Calculations on a surface Ru atom (bonded to 2 H, 6 Al and 4 Ru, and to B of the adsorbate; 0.2 Å above the adsorbate-free surface's top heavy atom) beside reacted B2H6 (split into B2H4 (on Ru) and 2 × H (on Ru)) on bare RuAl(110) (coverage 1.00 per nm²) with r2SCAN ΔSCF on r2SCAN+rVV10 geometries (remark: its lab check passed, but had no case like this; other products may be lower) yield a Ru 3d5/2 binding energy shift relative to the substrate peak of 0.81 eV, a Ru 3d5/2 initial-state shift vs. the substrate line of 0.69 eV and a final-state component of the Ru 3d5/2 CLS (referenced to the substrate line) of 0.12 eV.